LaCoC (space group P4₂/mmc), neutral vacancy on the C sublattice, cell size N_atoms = 24 by BEEF-vdW (remark: doubtful) → electronic density of states near the Fermi level (within about 0.4 eV) 0.772 states/eV per atom
Fe11Si5 (space group Pm-3m), Bi substituting for Si (site 3 of 3), 20% Bi by DFT (LDA) → electronic density of states near the Fermi level (within about 0.4 eV) 0.911 states/eV per atom, spin polarization around the Fermi energy 12.58 %, net spin magnetisation per cell 13.87 μB, largest local magnetic moment (spin contribution) 2.651 μB
Ta3WMo2N4 (space group P4mm), neutral Mo vacancy (5-fold site), 40-atom cell by DFT (r2SCAN) → electronic density of states near the Fermi level (within about 0.4 eV) 0.358 states/eV per atom
Ta₂TiC₃ (space group Pmmm), N replacing C (site 2 of 4), 16.7% N doping by r2SCAN+SOC → electronic density of states near the Fermi level (within about 0.4 eV) 0.320 states/eV per atom
TaMo₃Se₈ (space group Pm), Bi replacing Mo (site 3 of 3), substituted fraction x = 1/6 by hybrid DFT (HSE06) → electronic density of states near the Fermi level (within about 0.4 eV) 0.242 states/eV per atom
LaCo2BP (space group I4mm), K substituting for La, 1 in 5 by r2SCAN+SOC → electronic density of states near the Fermi level (within about 0.4 eV) 0.519 states/eV per atom
Ni₅CuGe₂ (space group Pbam) by hybrid DFT (HSE06) → electronic density of states near the Fermi level (within about 0.4 eV) 0.317 states/eV per atom
In₃N₂P (space group Cmc2₁), Mg replacing In (site 3 of 3), substituted fraction x = 1/12 by hybrid DFT (HSE06) → electronic density of states near the Fermi level (within about 0.4 eV) 0.086 states/eV per atom
TaWN (space group P31m) by rMS-RPBEl → electronic density of states near the Fermi level (within about 0.4 eV) 0.464 states/eV per atom
MnAu₂Al (space group P6₃/mmc), neutral antisite Al on the Mn sublattice, cell size N_atoms = 32 by OFR2 → electronic density of states near the Fermi level (within about 0.4 eV) 0.320 states/eV per atom, spin polarization around the Fermi energy -17.92 %, net spin magnetisation per cell 30.8 μB, largest local magnetic moment (spin contribution) 4.165 μB
Ti₄MnBi₂ (space group I4/mcm) by DFT (r2SCAN) → electronic density of states near the Fermi level (within about 0.4 eV) 0.673 states/eV per atom, spin polarization around the Fermi energy 15.96 %, largest local magnetic moment (spin contribution) 1.854 μB
Ni₄Al₂Si₅Ge (space group P1) by HSEsol+SOC → electronic density of states near the Fermi level (within about 0.4 eV) 0.161 states/eV per atom